Computed values

rhombohedral In3Al5PAs7 (space group No. 160), Va_Al^0 (site 5 of 5), 48-atom cell, μi = μi(pure element)
functional: MACE-MPA-0 (machine-learned potential)
formation energy E_f: 3.5 eV

orthorhombic TlIn4I5 (space group No. 71), Va_In^0 (site 2 of 2), 30-atom cell, μi = μi(pure element)
functional: vdW-DF-C09
remark: doubtful: it includes the strain energy of another functional's geometry
formation energy E_f: 1.0 eV

triclinic MgZn7S7Te (space group No. 1), Mg_Zn^0 (site 2 of 7), 32-atom cell, μi = μi(pure element)
functional: r2SCAN+SOC
remark: doubtful: it includes the strain energy of another functional's geometry
formation energy E_f: -1.2 eV

Pt4SSe4Te3 (space group Pm), neutral Pt vacancy (site 4 of 4), 24-atom cell, from the pure elements
functional: rev-vdW-DF2
remark: doubtful: it includes the strain energy of another functional's geometry
formation energy E_f: 2.3 eV

TiNbV4 (space group F-43m), neutral V-on-Nb antisite, 24-atom cell, from the pure elements
functional: vdW-DF3-opt1
remark: doubtful: it includes the strain energy of another functional's geometry
formation energy E_f: 0.6 eV

tetragonal Ca2Pt3PdGe4 (space group No. 115), Pd_Pt^0 (4-fold site), 30-atom cell, μi = μi(pure element)
functional: hybrid DFT (HSE06)
remark: doubtful: it includes the strain energy of another functional's geometry
formation energy E_f: 0.2 eV

ScVF6 (space group Fm-3m), neutral V vacancy, 32-atom cell, from the pure elements
functional: WC
remark: doubtful: it includes the strain energy of another functional's geometry
formation energy E_f: 9.1 eV

In2SeS (space group P63mc), neutral S interstitial, 48-atom cell, from the pure elements
functional: r2SCAN+D3(BJ)
formation energy E_f: 1.6 eV

rhombohedral Ba6RhPd2Au (space group No. 146), Pd_i^0, 30-atom cell, μi = μi(pure element)
functional: PET-OMAD-S (machine-learned potential)
formation energy E_f: -0.6 eV

tetragonal ScPt6Al (space group No. 123), Al_Sc^0, 32-atom cell, μi = μi(pure element)
functional: hybrid DFT (HSE06)
remark: doubtful: it includes the strain energy of another functional's geometry
formation energy E_f: 1.7 eV

monoclinic Zr8NO3 (space group No. 12), Va_O^0 (site 1 of 2), 36-atom cell, μi = μi(pure element)
functional: DFT (r2SCAN)
formation energy E_f: 5.6 eV

Ni4AuZn3 (space group Pmma), neutral Ni-on-Zn antisite (site 3 of 3), 32-atom cell, from the pure elements
functional: DFT (r2SCAN)
formation energy E_f: 0.8 eV

orthorhombic In3Al3P5As (space group No. 25), Va_P^0 (site 3 of 5), 24-atom cell, μi = μi(pure element)
functional: hybrid DFT (HSE06)
remark: doubtful: it includes the strain energy of another functional's geometry
formation energy E_f: 4.4 eV

TaW2MoSe8 (space group P-6m2), neutral Li interstitial, 36-atom cell, from the pure elements
functional: rVV10
formation energy E_f: -0.5 eV

monoclinic YAu8Al4 (space group No. 12), C_i^0, 26-atom cell, μi = μi(pure element)
functional: DFT (LDA)
remark: doubtful: it includes the strain energy of another functional's geometry
formation energy E_f: 2.8 eV

tetragonal V4MoAl (space group No. 123), neutral antisite vanadium on the Al sublattice, 24-atom cell, μi = μi(pure element)
functional: DFT (PBEsol)
formation energy E_f: 0.5 eV

tetragonal Hf2ZrPd9 (space group No. 123), H_i^0, 24-atom cell, μi = μi(pure element)
functional: DFT (r2SCAN)
formation energy E_f: 0.7 eV

MgZn3SeTe3 (space group Cm), neutral Mg-on-Zn antisite (next to 1 Se and 3 Te), 32-atom cell, from the pure elements
functional: DFT (PBEsol)
formation energy E_f: -0.9 eV

tetragonal Li2CaHfF8 (space group No. 82), Va_F^0 (next to 1 Li), 24-atom cell, μi = μi(pure element)
functional: hybrid DFT (HSE06)
formation energy E_f: 6.7 eV

cubic MgRuNiAl (space group No. 216), Al_Ni^0, 32-atom cell, μi = μi(pure element)
functional: DFT (r2SCAN)
formation energy E_f: 0.1 eV

KSrRhH6 (space group F-43m), neutral H vacancy, 36-atom cell, from the pure elements
functional: DFT (PBEsol)
formation energy E_f: 1.5 eV

tetragonal CdAl2Te4 (space group No. 111), Va_Al^0, 28-atom cell, μi = μi(pure element)
functional: DFT (LDA)
remark: doubtful: it includes the strain energy of another functional's geometry
formation energy E_f: 2.8 eV

rhombohedral IrPt3Sb8 (space group No. 148), He_i^0, 24-atom cell, μi = μi(pure element)
functional: PET-OMAD-S (machine-learned potential)
formation energy E_f: 2.0 eV

monoclinic Ge7S2Se2Te3 (space group No. 8), Va_Se^0 (site 2 of 2), 56-atom cell, μi = μi(pure element)
functional: rSCAN
remark: doubtful: it includes the strain energy of another functional's geometry
formation energy E_f: 2.7 eV

rhombohedral PdNi3GeSi3 (space group No. 146), Va_Si^0, 32-atom cell, μi = μi(pure element)
functional: hybrid DFT (HSE06)
remark: doubtful: it includes the strain energy of another functional's geometry
formation energy E_f: -0.9 eV

monoclinic Ag2NiCr2Se6 (space group No. 12), Va_Se^0 (site 2 of 2), 33-atom cell, μi = μi(pure element)
functional: DFT (r2SCAN)
formation energy E_f: 1.8 eV

InSe2, Va_Se^0 (next to 3 In) in a sheet, 24-atom simulation cell, In-rich chemical potentials
functional: MS0
remark: doubtful: it includes the strain energy of another functional's geometry
formation energy E_f: 1.4 eV

trigonal ScAl5N6 (space group No. 156), Va_N^0 (site 2 of 6), 48-atom cell, μi = μi(pure element)
functional: PET-OMat-S (machine-learned potential)
formation energy E_f: 3.5 eV

tetragonal MgScNO (space group No. 123), Va_Mg^0, 32-atom cell, μi = μi(pure element)
functional: mBEEF
formation energy E_f: 5.9 eV

orthorhombic CsUCuSe3 (space group No. 63), Cu_U^0, 36-atom cell, μi = μi(pure element)
functional: optPBE-vdW
remark: doubtful: it includes the strain energy of another functional's geometry
formation energy E_f: 3.4 eV

Hf2TaSSe5, neutral Se vacancy (site 1 of 5) in a sheet, 27-atom cell, from the pure elements
functional: optB88-vdW
remark: doubtful: it includes the strain energy of another functional's geometry
formation energy E_f: 3.2 eV

tetragonal MgAg5Zn2 (space group No. 140), Ag_Mg^0, 32-atom cell, μi = μi(pure element)
functional: r2SCAN+SOC
remark: doubtful: it includes the strain energy of another functional's geometry
formation energy E_f: 0.4 eV